Computed values

r²SCAN gives Au$_{5}$Ta$_{3}$Mg$_{4}$ (P4/mmm) a theoretical E$_{gap}$ of 0.00 eV.
r²SCAN predicts that rock-salt cesium hydride (Fm$\bar{3}$m) has a magnetization M of 0.00 μB/atom.
Boltzmann equation in the hybrid HSE06 gives MgNiO2 (I41/amd) (remark: without scattering by spins) a max/min LTC anisotropy at 300 K (DFT-HSE06 + BTE) of 1.03, a lattice contribution to the thermal conductivity at 300 K, minimized over direction (Boltzmann equation, HSE06 hybrid functional) of 34.53 W m⁻¹ K⁻¹, an average κ$_{L}$ at 300 K (HSE06, BTE) of 35.26 W m⁻¹ K⁻¹ and an orientation-averaged phonon thermal conductivity at 300 K for a crystallite size of 20 nm, calculated with the HSE06 hybrid functional of 7.1 W m⁻¹ K⁻¹.
HSE predicts that Cu$_{2}$SrO$_{2}$ (I4$_{1}$/amd) (temperature: 300) has a HSE06 κ$_{ph}$(300 K) along the crystallographic c axis from the Peierls–Boltzmann equation of 2.55 W m⁻¹ K⁻¹.
r²SCAN gives Sc6Sb2TeI6 (P-3m1) a median-to-maximum ratio of the plasma frequencies along the three principal axes of 1, a solar absorptivity of a planar surface of 69 %, a visible light transmission (VLT) at 200 nm film thickness of 10 %, a −Re(ε)/Im(ε) at a wavelength of 555 nm of 0.00, a reflectance at 555 nm of 13 % and a polarization contrast in reflectance at 555 nm of 7 points.
r²SCAN+rVV10 predicts that TbTe (Fm-3m) has an energy width of the hyperbolic regime of 0.00 eV, a chroma of 37, a lightness L* of 60, an a* of 14, a b* (yellowness/blueness) of 35 and a smallest principal value of ħω_p of 6.04 eV.
r²SCAN predicts that Co$_{2}$ScSi$_{2}$ (I4/mmm) has a volume of 13.4 Å3/atom.
r²SCAN+rVV10 predicts that BiTeSe3 (P21/m) has a formation energy from the elements of -0.10 eV per atom.